DFT results

α-Al2O3 (R-3c), pair made of a Zn-on-Al substitution and an Y-on-Al substitution (Zn_Al–Y_Al), most stable geometry for each charge state by HSE06 (remark: not checked against measurements) => Ω_rel for q = +1 with EF at the valence-band maximum 19.4 Å^3, Ω_rel for q = +1 with EF at the conduction-band minimum 27.6 Å^3
monoclinic HfO2 (P21/c), Sc on Hf's site next to a vacancy of O, in its lowest form at each charge by r2SCAN (remark: not checked against measurements) => Ω_rel for q = +1 with EF at the valence-band maximum -0.9 Å^3, Ω_rel for q = +1 with EF at the conduction-band minimum -0.1 Å^3, formation energy shift per percent of tensile biaxial (001) strain, q = +1, at EF = EV 23 meV/%, rate of change of formation energy with axial tensile strain, stress applied along [100] only, charge +1, electron chemical potential at the valence band maximum 17 meV/%
wurtzite GaN (P63mc), As on N's site next to Fe on Ga's site, in its lowest form at each charge by r2SCAN (remark: not checked against measurements) => Ω_rel for q = -1 with EF at the valence-band maximum 18.1 Å^3, Ω_rel for q = -1 with EF at the conduction-band minimum 12.4 Å^3, formation energy shift per percent of tensile biaxial (001) strain, q = -1, at EF = EV -329 meV/%, dE_f/dε for uniaxial stress ∥ [100] (ε > 0 in tension, q = -1, EF = E_VBM, min. over orientations) -119 meV/%, strain coefficient of the formation energy (tension positive) for uniaxial loading along [100] with free lateral relaxation, most positive over orientations, charge -1, Fermi level at EV -107 meV/%
alpha-quartz SiO2, pair made of an interstitial F atom and a Ge-on-Si substitution (F_i–Ge_Si), most stable geometry for each charge state by HSE06 (remark: not checked against measurements) => Ω_rel at q = 0 15.3 Å^3
Si, pair made of a Te substitutional and a Bi substitutional (Te_Si–Bi_Si), most stable geometry for each charge state by DD-r²SCAN => Ω_rel at q = 0 25.4 Å^3, slope of the defect formation energy versus biaxial strain in the (001) plane (tensile positive) for charge state 0 -199 meV/%, rate of change of the formation energy with uniaxial-stress tensile strain along [110], q = 0, lowest value over orientations -108 meV/%, dE_f/dε for uniaxial stress ∥ [110] (ε > 0 in tension, q = 0, max. over orientations) -78 meV/%
4H-SiC, pair made of an interstitial O atom and a Sc-on-Si substitution (O_i–Sc_Si), most stable geometry for each charge state by r2SCAN (remark: not checked against measurements) => Ω_rel at q = 0 18.8 Å^3, slope of the defect formation energy versus biaxial strain in the (001) plane (tensile positive) for charge state 0 -685 meV/%, rate of change of the formation energy with uniaxial-stress tensile strain along [100], q = 0, lowest value over orientations -329 meV/%, dE_f/dε for uniaxial stress ∥ [100] (ε > 0 in tension, q = 0, max. over orientations) -164 meV/%
rhombohedral LaAlO3 (R-3c), Fe-on-Al substitution (Fe_Al), most stable geometry for each charge state by r2SCAN (remark: rough, as the host's stress is far from linear; not checked against measurements) => Ω_rel at q = 0 6.7 Å^3